DFT results

r2SCAN+rVV10 predicts that BaIn2ThBr8 (Pmmm) has a principal EFG component V_zz at the Ba site of 4.51 ×10²¹ V/m², a barium electric field gradient (EFG) asymmetry parameter of 0.96, a magnitude of the Ba quadrupole coupling constant of 25.7 MHz, a max. NQR freq. (Ba) of 14.7 MHz, a principal EFG component V_zz at the In site of 2.49 ×10²¹ V/m² and an indium electric field gradient (EFG) asymmetry parameter of 0.35.
DFT (r2SCAN) gives GaInBa3Si2 (Imm2) a principal EFG component V_zz at the In site of 5.60 ×10²¹ V/m², an indium electric field gradient (EFG) asymmetry parameter of 0.67, a magnitude of the In quadrupole coupling constant of 105 MHz, a max. NQR freq. (In) of 16.8 MHz, a principal EFG component V_zz at the Ga site of 1.41 ×10²¹ V/m² and a gallium electric field gradient (EFG) asymmetry parameter of 0.38.
DFT (r2SCAN) gives AlZn2La4 (R-3m) a principal EFG component V_zz at the Zn site of -0.97 ×10²¹ V/m², a zinc electric field gradient (EFG) asymmetry parameter of 0.00, a magnitude of the Zn quadrupole coupling constant of 2.86 MHz, a max. NQR freq. (Zn) of 0.858 MHz, a principal EFG component V_zz at the Al site of -0.74 ×10²¹ V/m² and an aluminum electric field gradient (EFG) asymmetry parameter of 0.00.
DFT (r2SCAN) predicts that Sc6Si2TeSe3 (C2/m) has a principal EFG component V_zz at the Si site of -0.55 ×10²¹ V/m², a silicon electric field gradient (EFG) asymmetry parameter of 0.23, a principal EFG component V_zz at the Te site of 3.11 ×10²¹ V/m² and a tellurium electric field gradient (EFG) asymmetry parameter of 0.40.
DFT (r2SCAN) gives CaMgPdGe2 (I-4m2) a principal EFG component V_zz at the Ca site of 0.66 ×10²¹ V/m², a calcium electric field gradient (EFG) asymmetry parameter of 0.00, a magnitude of the Ca quadrupole coupling constant of 0.651 MHz, a max. NQR freq. (Ca) of 0.140 MHz, a principal EFG component V_zz at the Mg site of -0.20 ×10²¹ V/m² and a magnesium electric field gradient (EFG) asymmetry parameter of 0.00.
r2SCAN+rVV10 gives InAg2BaTe4 (I-42m) a principal EFG component V_zz at the In site of 0.19 ×10²¹ V/m², an indium electric field gradient (EFG) asymmetry parameter of 0.00, a magnitude of the In quadrupole coupling constant of 3.50 MHz, a max. NQR freq. (In) of 0.583 MHz, a principal EFG component V_zz at the Te site of -38.6 ×10²¹ V/m² and a tellurium electric field gradient (EFG) asymmetry parameter of 0.11.
r2SCAN+rVV10 predicts that In3Te2Se2 (C2/m) has a principal EFG component V_zz at the Te site of 13.9 ×10²¹ V/m², a tellurium electric field gradient (EFG) asymmetry parameter of 0.47, a principal EFG component V_zz at the Se site of -7.61 ×10²¹ V/m² and a selenium electric field gradient (EFG) asymmetry parameter of 0.67.
r2SCAN+rVV10 gives HfLiNaCl6 (P-31c) a principal EFG component V_zz at the Na site of -0.071 ×10²¹ V/m², a sodium electric field gradient (EFG) asymmetry parameter of 0.00, a magnitude of the Na quadrupole coupling constant of 0.178 MHz, a max. NQR freq. (Na) of 0.089 MHz, a principal EFG component V_zz at the Li site of -0.007 ×10²¹ V/m² and a lithium electric field gradient (EFG) asymmetry parameter of 0.00.
DFT (r2SCAN) gives MoSi (P4/nmm) a principal EFG component V_zz at the Mo site of -1.05 ×10²¹ V/m², a molybdenum electric field gradient (EFG) asymmetry parameter of 0.00, a magnitude of the Mo quadrupole coupling constant of 0.561 MHz, a max. NQR freq. (Mo) of 0.168 MHz, a principal EFG component V_zz at the Si site of -2.49 ×10²¹ V/m² and a silicon electric field gradient (EFG) asymmetry parameter of 0.00.
DFT (r2SCAN) predicts that Na2Nb2MoS6 (R32) has a principal EFG component V_zz at the Na site of -0.91 ×10²¹ V/m², a sodium electric field gradient (EFG) asymmetry parameter of 0.00, a magnitude of the Na quadrupole coupling constant of 2.29 MHz, a max. NQR freq. (Na) of 1.14 MHz, a principal EFG component V_zz at the Nb site of -5.04 ×10²¹ V/m² and a niobium electric field gradient (EFG) asymmetry parameter of 0.00.
r2SCAN+rVV10 gives TiTeSe (C2/m) a principal EFG component V_zz at the Ti site of -2.25 ×10²¹ V/m², a titanium electric field gradient (EFG) asymmetry parameter of 0.18, a magnitude of the Ti quadrupole coupling constant of 13.4 MHz, a max. NQR freq. (Ti) of 2.87 MHz, a principal EFG component V_zz at the Te site of -12.2 ×10²¹ V/m² and a tellurium electric field gradient (EFG) asymmetry parameter of 0.97.
DFT (r2SCAN) gives Sc2FePd (P4/mmm) a principal EFG component V_zz at the Pd site of -5.33 ×10²¹ V/m², a palladium electric field gradient (EFG) asymmetry parameter of 0.00, a magnitude of the Pd quadrupole coupling constant of 85.0 MHz and a max. NQR freq. (Pd) of 25.5 MHz.